Calculated properties

When the (11-20) surface of BaIrPdO6 in P312 (5.2 Å film) is calculated with r²SCAN (remark: doubtful: it includes the strain energy of another functional's geometry), the specific surface energy is 1.1 J/m^2.
When the (10-10) surface plane of magnesium titanium nitride (MgTiN2) in #166 (thickness t = 4.3 Å) is calculated with GGA-PBEsol, the specific surface energy is 2.9 J/m^2.
We ran PBEsol+D3(BJ) on the (010) ordered Mg0.5Zn0.5Te surface in #33 (thickness t = 17.7 Å) and found that its specific surface energy is 0.6 J/m^2.
When the (010) MgCdSSe surface in #26 (thickness t = 7.2 Å) is calculated with HSE, the specific surface energy is 0.3 J/m^2.
We ran BEEF-vdW on the (110) intermetallic Pd5Sn surface in #67 (thickness t = 4.5 Å) (remark: doubtful: it includes the strain energy of another functional's geometry) and found that its specific surface energy is 1.2 J/m^2.
We ran GGA-PBEsol on the (001) intermetallic BaPtAl2 surface in #63 (thickness t = 7.3 Å) and found that its specific surface energy is 1.1 J/m^2.
We ran r²SCAN on the (010) surface plane of scandium telluride (Sc2Te3) in #11 (thickness t = 4.1 Å) and found that its specific surface energy is 0.4 J/m^2.
When the (110) surface of AuAg5 in P4/mmm (8.2 Å film) is calculated with AM05, the specific surface energy is 1.2 J/m^2.
We ran DFT-LDA on the (001) surface of ZnSi2O5 in Cmcm (14.6 Å film) (remark: doubtful: it includes the strain energy of another functional's geometry) and found that its specific surface energy is 1.1 J/m^2.
When the (001) surface of TaW2Mo8 in C2/m (5.9 Å film) is calculated with PET-MAD-S 1.6 (machine-learned potential), the specific surface energy is 3.5 J/m^2.
We ran GGA-PBEsol on the (100) surface plane of silver mercury aluminum sulfide (AgHg2AlS4) in #121 (thickness t = 5.8 Å) and found that its specific surface energy is 0.4 J/m^2.
When the (001) surface plane of yttrium zirconium nitride (Y2Zr2N3) in #12 (thickness t = 5.5 Å) is calculated with r²SCAN, the specific surface energy is 1.9 J/m^2.
When the (101) surface of Ta2VMo3 in P4/mmm (11.9 Å film) is calculated with r2SCAN+SOC (remark: doubtful: it includes the strain energy of another functional's geometry), the specific surface energy is 3.3 J/m^2.
When the (110) intermetallic Mg4Au3Ga surface in #123 (thickness t = 9.3 Å) is calculated with GGA-PBEsol, the specific surface energy is 0.9 J/m^2.
We ran GGA-PBEsol on the (110) surface of In6Ga2Bi in C2/m (8.5 Å film) and found that its specific surface energy is 0.4 J/m^2.
When the (100) surface of TiNiGeSi in Pmn21 (7.7 Å film) is calculated with vdW-DF-cx (remark: doubtful: it includes the strain energy of another functional's geometry), the specific surface energy is 1.5 J/m^2.
We ran HSE on the (100) intermetallic Ba8La surface in #139 (thickness t = 6.3 Å) (remark: doubtful: it includes the strain energy of another functional's geometry) and found that its specific surface energy is 0.4 J/m^2.
We ran MACE-MPA-0 (machine-learned potential) on the (111) surface plane of titanium gallium oxide (Ti6Ga2O) in #225 (thickness t = 18.5 Å) and found that its specific surface energy is 2.0 J/m^2.
When the (11-20) surface plane of lithium magnesium hydride (LiMgH3) in #148 (thickness t = 7.4 Å) is calculated with PET-OMat-S+D3(BJ) (machine-learned potential), the specific surface energy is 0.8 J/m^2.
We ran r²SCAN on the (111) intermetallic MnIr3 surface in #221 (thickness t = 4.4 Å) and found that its specific surface energy is 2.2 J/m^2.
When the (100) surface plane of cobalt gallium germanide (Co3Ga2Ge2) in #71 (thickness t = 5.8 Å) is calculated with optB88-vdW (remark: doubtful: it includes the strain energy of another functional's geometry), the specific surface energy is 1.1 J/m^2.
When the (101) intermetallic La5Ag4Cu surface in #123 (thickness t = 7.2 Å) is calculated with vdW-DF-cx (remark: doubtful: it includes the strain energy of another functional's geometry), the specific surface energy is 1.3 J/m^2.
When the (11-20) intermetallic PtPd surface in #187 (thickness t = 6.8 Å) is calculated with HSE (remark: doubtful: it includes the strain energy of another functional's geometry), the specific surface energy is 1.7 J/m^2.
We ran optPBE-vdW on the (100) UBN surface in #63 (thickness t = 3.5 Å) (remark: doubtful: it includes the strain energy of another functional's geometry) and found that its specific surface energy is 2.6 J/m^2.
We ran TM on the (11-20) surface of SrCuBi in P-6m2 (18.2 Å film) (remark: doubtful: it includes the strain energy of another functional's geometry) and found that its specific surface energy is 0.8 J/m^2.
We ran HSE12s on the (010) surface plane of potassium selenide (K2Se5) in #12 (thickness t = 12.4 Å) (remark: doubtful: it includes the strain energy of another functional's geometry) and found that its specific surface energy is 0.2 J/m^2.
We ran DFT-LDA on the (001) surface of LaScO3 in P21/m (6.4 Å film) (remark: doubtful: it includes the strain energy of another functional's geometry) and found that its specific surface energy is 0.7 J/m^2.
We ran MACE-MPA-0 (machine-learned potential) on the (11-20) intermetallic LiYbPb surface in #187 (thickness t = 4.8 Å) and found that its specific surface energy is 0.7 J/m^2.
When the (110) intermetallic Ag2CuIn4 surface in #12 (thickness t = 8.1 Å) is calculated with HSE12s (remark: doubtful: it includes the strain energy of another functional's geometry), the specific surface energy is 0.7 J/m^2.
When the (010) intermetallic LaYPd2In4 surface in #38 (thickness t = 6.8 Å) is calculated with r²SCAN, the specific surface energy is 1.1 J/m^2.
When the (100) surface of In4GaAs2Sb3 in Imm2 (8.9 Å film) is calculated with PET-OMat-S (machine-learned potential), the specific surface energy is 0.4 J/m^2.
When the (010) surface of RbSbF3Br in P-1 (6.8 Å film) is calculated with SOGGA (remark: doubtful: it includes the strain energy of another functional's geometry), the specific surface energy is 0.2 J/m^2.